HSE06@PBE run on diamond (C), (111) slab, H-capped slab of thickness 4.1 Å finished: ionization energy = 4.68 eV
LDA run on Au3Zn (Pm-3m), (111) surface, 7.0 Å film (remark: doubtful: it includes the strain energy of another functional's geometry) finished: surface energy = 1.29 J/m2
PBE0@PBE run on clinopyroxene MgGeO3 (001) surface (C2/c), 5.1-Å-thick slab finished: ionization energy = 8.13 eV
HSE06@PBE run on α-quartz GeO2 (0001) surface, 5.8-Å-thick slab finished: ionization energy = 9.59 eV
PBE run on MgCNi3 (Pm-3m), neutral Ni-on-Mg antisite, 35-atom cell finished: mean outward shift of the defect site's first shell of neighbours = -0.100 Å, largest shift of a host atom = 0.110 Å
LDA run on Ge3Si3N8 (Imm2), neutral silicon vacancy (6-fold site), cell size N_atoms = 28 (remark: doubtful: the cell, or its vacuum, may be too small for this result) finished: calculated widest gap near the Fermi level = 1.808 eV, calculated gap between filled and empty levels = 1.808 eV
MACE-MPA-0 (machine-learned potential) run on Al3GaO6 (Cm), substitutional zinc on the aluminum site (site 1 of 3), 1 of 9 replaced finished: substitution energy = 5.20 eV
rev-vdW-DF2 run on In5AlAs6 (P3m1), substitutional lead on the indium site (site 1 of 5), 1 of 15 replaced (remark: doubtful) finished: net spin moment of the cell = 0.356 μB, largest spin moment on one atom = 0.039 μB
HSE06 run on InGa4As5 (100) surface (I-4), 9.1-Å-thick slab finished: calculated band gap = 1.35 eV; vs expt.: Ga0.8In0.2As (alloy, F-43m): band gap 1.13 eV (film, 300 K, direct, epitaxial single crystal on (100) GaAs, n = 1e17 to 1e18 cm-3, electroreflectance)
PBEsol+D3(BJ) run on ZnSiO3 (C2/m) finished: calculated band gap = 2.82 eV
PBEsol run on Zn4Se3S (Cm) finished: mean distance from Se to its 4 nearest neighbours = 2.433 Å, mean distance from S to its 4 nearest neighbours = 2.351 Å
PBEsol run on BaCr2As2 (I4/mmm) (remark: not the ground state) finished: energy of formation = -0.45 eV/atom